Calculated properties

Within DFT (PBEsol), the Se<sub>O</sub> defect in RuO<sub>2</sub> [Pa-3] (1 in 32) is found to have a near-Fermi-level density of states (DOS, window half-width ≈ 0.4 eV) of 0.562 states/eV per atom.
Within r2SCAN meta-GGA, the neutral Zn<sub>Sn</sub> defect in ordered Ba<sub>0.5</sub>Sr<sub>0.5</sub>ZnSn [P-3m1] (24-atom cell) is found to have a near-Fermi-level density of states (DOS, window half-width ≈ 0.4 eV) of 0.340 states/eV per atom.
Within r2SCAN meta-GGA, the Cu<sub>Fe</sub> defect in MnFe<sub>2</sub>Pt [I4/mmm] (1 in 18) (remark: not the ground state) is found to have a near-Fermi-level density of states (DOS, window half-width ≈ 0.4 eV) of 0.681 states/eV per atom, an electron spin polarization in an energy window around E<sub>F</sub> of -48.60 %, a net spin magnetization integrated over the cell of 86.98 Bohr magnetons and a maximum site-projected spin moment of 3.797 Bohr magnetons.
Ni substituting for Co (next to 10 Co and 2 Pd) in Co8Pd [I4/mmm] (1 in 24) was studied in r2SCAN meta-GGA, where its near-Fermi-level density of states (DOS, window half-width ≈ 0.4 eV) equals 0.803 states/eV per atom, its electron spin polarization in an energy window around E<sub>F</sub> equals -69.98 %, its net spin magnetization integrated over the cell equals 43.85 Bohr magnetons and its maximum site-projected spin moment equals 1.927 Bohr magnetons.
Within BLYP, the neutral V<sub>Zr</sub> defect in Zr<sub>6</sub>NO [R-3] (32-atom cell) is found to have a near-Fermi-level density of states (DOS, window half-width ≈ 0.4 eV) of 0.825 states/eV per atom.
The neutral v<sub>V</sub> defect in V<sub>6</sub>RhGa [Pm-3] (32-atom cell) was studied in DFT (PBEsol), where its near-Fermi-level density of states (DOS, window half-width ≈ 0.4 eV) equals 1.080 states/eV per atom.
Within mBEEF, the Hf<sub>Ca</sub> defect in Ca<sub>2</sub>RhPt<sub>3</sub>Si<sub>4</sub> [C222] (1 in 6) is found to have a near-Fermi-level density of states (DOS, window half-width ≈ 0.4 eV) of 0.373 states/eV per atom.
The Cu<sub>Au</sub> defect in Au<sub>12</sub>Ge [Im-3] (1 in 24) was studied in HSE12s, where its near-Fermi-level density of states (DOS, window half-width ≈ 0.4 eV) equals 0.299 states/eV per atom.
Within r2SCAN meta-GGA, W3Cr2N5 [P-6m2] is found to have a near-Fermi-level density of states (DOS, window half-width ≈ 0.4 eV) of 0.688 states/eV per atom.
Within DFT-LDA, TiFe<sub>6</sub>Sn<sub>6</sub> [P6/mmm] (remark: not the ground state) is found to have a near-Fermi-level density of states (DOS, window half-width ≈ 0.4 eV) of 0.986 states/eV per atom, an electron spin polarization in an energy window around E<sub>F</sub> of -26.85 % and a maximum site-projected spin moment of 2.082 Bohr magnetons.
Within BEEF-vdW, FeCo<sub>2</sub>Pt [P4/mmm] is found to have a near-Fermi-level density of states (DOS, window half-width ≈ 0.4 eV) of 0.986 states/eV per atom, an electron spin polarization in an energy window around E<sub>F</sub> of -58.11 % and a maximum site-projected spin moment of 2.839 Bohr magnetons.
Within HSE06 hybrid DFT, the Sn<sub>Au</sub> defect in NbAu<sub>2</sub> [P6/mmm] (1 in 18) is found to have a near-Fermi-level density of states (DOS, window half-width ≈ 0.4 eV) of 0.416 states/eV per atom.
Within BEEF-vdW, ordered Si<sub>0.5</sub>Ge<sub>0.125</sub>Sn<sub>0.375</sub> [P3m1] is found to have a near-Fermi-level density of states (DOS, window half-width ≈ 0.4 eV) of 0.045 states/eV per atom.
The neutral H<sub>i</sub> defect in TiHf<sub>2</sub>NbC<sub>4</sub> [P2/m] (32-atom cell) was studied in TM, where its near-Fermi-level density of states (DOS, window half-width ≈ 0.4 eV) equals 0.255 states/eV per atom.
Within r2SCAN+SOC, the neutral In<sub>Al</sub> defect in Y<sub>5</sub>InAl<sub>2</sub> [Fmmm] (32-atom cell) is found to have a near-Fermi-level density of states (DOS, window half-width ≈ 0.4 eV) of 0.904 states/eV per atom.
The Sb<sub>Si</sub> defect (6-fold site) in TaMoSi [P-62m] (1 in 9) was studied in HISS, where its near-Fermi-level density of states (DOS, window half-width ≈ 0.4 eV) equals 0.204 states/eV per atom.
Within r2SCAN+SOC, the Bi<sub>Si</sub> defect (next to 6 Ni, 1 Ru and 6 Si) in RuNi<sub>3</sub>Si<sub>4</sub> [R3] (1 in 16) is found to have a near-Fermi-level density of states (DOS, window half-width ≈ 0.4 eV) of 0.323 states/eV per atom.
The Ta<sub>Ge</sub> defect in FeGe<sub>2</sub> [I4/mcm] (1 in 16) was studied in OFR2, where its near-Fermi-level density of states (DOS, window half-width ≈ 0.4 eV) equals 0.478 states/eV per atom, its electron spin polarization in an energy window around E<sub>F</sub> equals -9.21 %, its net spin magnetization integrated over the cell equals 10.29 Bohr magnetons and its maximum site-projected spin moment equals 1.588 Bohr magnetons.
The neutral Fe<sub>Ni</sub> defect in FePtPdNi [I-4m2] (32-atom cell) was studied in DFT (PBEsol), where its near-Fermi-level density of states (DOS, window half-width ≈ 0.4 eV) equals 1.008 states/eV per atom, its electron spin polarization in an energy window around E<sub>F</sub> equals -34.01 %, its net spin magnetization integrated over the cell equals 36.55 Bohr magnetons and its maximum site-projected spin moment equals 3.119 Bohr magnetons.
Within SG4, K substituting for Hf in HfNi2Si2 [I4/mmm] (1 in 5) is found to have a near-Fermi-level density of states (DOS, window half-width ≈ 0.4 eV) of 0.590 states/eV per atom.
Within DFT (PBEsol), WMo2CrN4 [P-6m2] is found to have a near-Fermi-level density of states (DOS, window half-width ≈ 0.4 eV) of 0.531 states/eV per atom.
Within r2SCAN meta-GGA, the neutral C<sub>i</sub> defect in VCuGa<sub>2</sub> [P4/mmm] (32-atom cell) is found to have a near-Fermi-level density of states (DOS, window half-width ≈ 0.4 eV) of 0.380 states/eV per atom.
The Pb<sub>Ta</sub> defect in D022 TaAl<sub>3</sub> [I4/mmm] (1 in 9) was studied in r2SCAN-L, where its near-Fermi-level density of states (DOS, window half-width ≈ 0.4 eV) equals 0.285 states/eV per atom.
W<sub>7</sub>Co<sub>6</sub> [R-3m] was studied in r2SCAN meta-GGA, where its near-Fermi-level density of states (DOS, window half-width ≈ 0.4 eV) equals 0.812 states/eV per atom.
The neutral Al<sub>Ag</sub> defect in CaYAgAl [F-43m] (32-atom cell) was studied in DFT (PBEsol), where its near-Fermi-level density of states (DOS, window half-width ≈ 0.4 eV) equals 0.552 states/eV per atom.
Within r2SCAN+SOC, the Sb<sub>P</sub> defect (site 5 of 6) in ordered Ta<sub>0.25</sub>Nb<sub>0.75</sub>As<sub>0.25</sub>P<sub>0.75</sub> [Cm] (1 in 12) is found to have a near-Fermi-level density of states (DOS, window half-width ≈ 0.4 eV) of 0.227 states/eV per atom.
Within HSE06 hybrid DFT, a neutral Ru vacancy (next to 8 Ti) in Ti2Ru3Ga [P4/mmm] (24-atom cell) (remark: doubtful) is found to have a near-Fermi-level density of states (DOS, window half-width ≈ 0.4 eV) of 0.392 states/eV per atom.
The Pd<sub>Nb</sub> defect in WC-type NbN (1 in 18) was studied in SOGGA, where its near-Fermi-level density of states (DOS, window half-width ≈ 0.4 eV) equals 0.200 states/eV per atom.
Within DFT (PBEsol), a neutral Ag vacancy in BaAg2Al2 [I4/mmm] (25-atom cell) is found to have a near-Fermi-level density of states (DOS, window half-width ≈ 0.4 eV) of 0.566 states/eV per atom.
Within DFT (PBEsol), the Ta<sub>Nb</sub> defect in TiNbAl<sub>2</sub> [P4/mmm] (1 in 8) is found to have a near-Fermi-level density of states (DOS, window half-width ≈ 0.4 eV) of 0.621 states/eV per atom.
CaPt3P [Pm] was studied in rev-vdW-DF2, where its near-Fermi-level density of states (DOS, window half-width ≈ 0.4 eV) equals 0.449 states/eV per atom.
The neutral V<sub>Au</sub> defect (site 2 of 3) in Au<sub>5</sub>Ag<sub>6</sub>Cu [Immm] (36-atom cell) was studied in optPBE-vdW, where its near-Fermi-level density of states (DOS, window half-width ≈ 0.4 eV) equals 0.273 states/eV per atom.